- amorphous SiO2 with 4.1×10¹⁴ OH/cm², reaction [C2HN3]H* + RuO4 → [C2HN3]ORuO2(OH)* at a full inhibitor layer of 1,2,4-triazole (bound by triazole + OH* → C2H2N3* + H2O; 3.4 per nm²), lateral cell area 1.45 nm², under 10 Pa of gas: transition-state theory on optB88-vdW//r2SCAN+rVV10 (remark: not checked against measurements; one patch of a glass that a learned potential made; the slab has a lower form; with estimated vibrations) log10 of the net turnover frequency in s⁻¹ at 150 °C, neglecting competing reactions -6.8, log10 of the net turnover frequency in s⁻¹ at 250 °C, neglecting competing reactions -5.4, log10 of the net turnover frequency in s⁻¹ at 350 °C, neglecting competing reactions -4.5